Computed values

Mn3AgN (space group P-4m2), neutral N-on-Ag antisite, 30-atom cell by r²SCAN -> mean outward shift of the defect site's first shell of neighbours -0.223 Å, largest shift of a host atom 2.471 Å